Compound	Symmetry	System	observed	Method	Remark	Result
triclinic gallium vanadate	No. 2	-	-	r2SCAN	-	atomic volume 12.5 Å³ per atom
rhombohedral Ba₂MnTiO₆	No. 160	-	-	r2SCAN	-	formation enthalpy -3.02 eV atom⁻¹
tetragonal ThNiIrGa₂	No. 129	-	-	r2SCAN	-	calculated electronic band gap 0.00 eV
tetragonal ScNbSi	No. 139	-	-	r2SCAN	-	formation enthalpy -0.67 eV atom⁻¹
PrAlO3	Imma	-	-	r2SCAN	-	elongation of the Wulff shape 1; Wulff shape flatness 1.06; area fraction of the dominant facet family in the Wulff shape 39 %; surface energy weighted by Wulff facet area fractions 1.66 J/m2; formation energy ΔEf for a 5 nm crystallite -3.416 eV atom⁻¹; degree of sphericity of the equilibrium crystal habit 0.96
ThPd5Cd2	I4/mmm	-	-	r2SCAN	-	B0 135 GPa
orthorhombic PoO(TeO₃)	No. 29	-	-	r2SCAN+rVV10	-	magnetic moment 0.00 Bohr magnetons per atom
SrBi2O4	P42/mbc	-	SrBi2O4 (C2/m): density = 7.392 g/cm³ (from XRD lattice parameters)	r2SCAN+rVV10	-	ρ_calc 6.30 g cm⁻³; E_compound − E_competing phases 133 meV/atom; cohesive energy Ec 4.37 eV atom⁻¹
ZnSnSiO5	Pnnm	-	-	r2SCAN	-	magnetic moment 0.00 Bohr magnetons per atom
tetragonal RbFe₆Co₁₄Ga₁₀	No. 115	-	-	r2SCAN	the magnetic order is undecided	magnetic moment 1.11 Bohr magnetons per atom
tetragonal Cs₂PdAuI₅	No. 123	-	-	r2SCAN	-	ρ_calc 5.33 g cm⁻³; E_compound − E_competing phases 62 meV/atom; cohesive energy Ec 2.55 eV atom⁻¹; density of states at the Fermi energy 0.10 per eV per atom
monoclinic Ag₂In₂Te₃S (101) surface	No. 5	-	-	the study of adsorption in HSE06 (starting from r2SCAN+rVV10's structures)	-	ΔE_ads(CO) at the HSE06 level -0.16 eV
WMoO6	P-1	(10-2) surface	-	r2SCAN+U+rVV10	-	surface energy γ 0.60 J/m2
monoclinic V₂Si₄O₁₃	No. 5	-	-	r2SCAN+U	-	formation enthalpy -2.78 eV atom⁻¹
FeB-type zirconium monogermanide (110) surface	-	-	-	r2SCAN	-	surface energy γ 1.49 J/m2
trigonal Mg₂Sc₂Hf₂O₉	No. 165	-	-	HSE06	-	atomic volume 11.6 Å³ per atom